First-principles data

HgAg₂GeTe₂S₂ (20-1) [C2, monoclinic] by r2SCAN+rVV10 => γ_surf 0.42 J/m2
SnBaK₂Te₄ (100) [I-42m, tetragonal] by r2SCAN+rVV10 => γ_surf 0.34 J/m2
SrBa₃Sb₂O₉ (10-11) [P6₃/m, hexagonal] by r2SCAN meta-GGA (remark: perhaps lowered by a distortion) => γ_surf 1.04 J/m2
AlCuMgLi (110) [F-43m, cubic] by DFT (PBEsol) => γ_surf 1.08 J/m2
BiCo₁₃La₆ (001) [I4/mcm, tetragonal] by r2SCAN meta-GGA => γ_surf 0.73 J/m2
SnBa₃O₅ (010) [Amm2, orthorhombic] by r2SCAN meta-GGA => γ_surf 0.77 J/m2
Co₆YP₄ (20-21) [P-6m2, hexagonal] by r2SCAN meta-GGA => γ_surf 1.61 J/m2
Sm5Ir3 [P4/ncc], (211) surface by r2SCAN meta-GGA (remark: perhaps lowered by a distortion) => γ_surf 1.08 J/m2
Ru₄Ti₃Si (11-23) [R-3m, rhombohedral] by r2SCAN meta-GGA => γ_surf 3.00 J/m2
Ti₂In₂O₇ (111) [C2/m, monoclinic] by r2SCAN meta-GGA => γ_surf 1.09 J/m2
InTi₃B (110) [Pm-3m, cubic] by r2SCAN meta-GGA => γ_surf 2.37 J/m2
PdCaTeO₆ (2-1-12) [P-31c, trigonal] by r2SCAN meta-GGA => γ_surf 1.35 J/m2
ZrWMo [Imma], (112) surface by r2SCAN meta-GGA => γ_surf 2.99 J/m2
PbSnO2 [Pmmn], (102) surface by r2SCAN+rVV10 => γ_surf 0.18 J/m2
tricalcium aluminate (100) [I4/mmm, tetragonal] by r2SCAN+rVV10 => γ_surf 1.29 J/m2
Cu2CdGeTe4 [I-42m], (110) surface by r2SCAN meta-GGA (remark: may be polar) => γ_surf 0.40 J/m2
Ca3Ni4Ga4 [I-43m], (332) surface, no spin by r2SCAN meta-GGA => γ_surf 1.29 J/m2
Sb₃TeS₆ (001) [P2₁/m, monoclinic] by r2SCAN+rVV10 => γ_surf 0.20 J/m2
Nb7Al9 [P4/mmm], (201) surface by r2SCAN meta-GGA => γ_surf 1.89 J/m2
Rh₃Te₄ (20-1) [C2/m, monoclinic] by r2SCAN meta-GGA => γ_surf 0.33 J/m2
MnZrAs (001) [Pnma, orthorhombic] by r2SCAN+rVV10 => γ_surf 1.95 J/m2
Ni₆HfSi₄ (10-17) [R-3m, rhombohedral] by r2SCAN meta-GGA => γ_surf 1.92 J/m2
Y3HfGa12 [P4/mmm], (112) surface by r2SCAN meta-GGA => γ_surf 0.98 J/m2
NiHo₂Si₃ (110) [Fmmm, orthorhombic], spin-restricted by r2SCAN meta-GGA => γ_surf 1.45 J/m2
Bi₂Sc₃Te (10-13) [P-3m1, trigonal] by r2SCAN meta-GGA => γ_surf 0.54 J/m2
sodium tetrachloroindate (110) [Pbcn, orthorhombic] by r2SCAN+rVV10 => γ_surf 0.19 J/m2
Sn₇FeZn₈Ag₁₆Te₈S₂₄ (110) [Cm, monoclinic] by r2SCAN+rVV10 => γ_surf 0.62 J/m2
CoTa₃ (211) [Pm-3n, cubic] by r2SCAN meta-GGA => γ_surf 2.82 J/m2
In₂ZnGeP₄ (110) [I-42m, tetragonal] by r2SCAN meta-GGA => γ_surf 0.78 J/m2
Zr₈N₅ (010) [C2/m, monoclinic] by r2SCAN meta-GGA => γ_surf 2.33 J/m2
SnIn₄Se₈ (02-21) [R3m, rhombohedral] by r2SCAN+rVV10 => γ_surf 0.38 J/m2
thallium bismuth telluride (10-14) [R-3m, rhombohedral] by r2SCAN+rVV10 => γ_surf 0.34 J/m2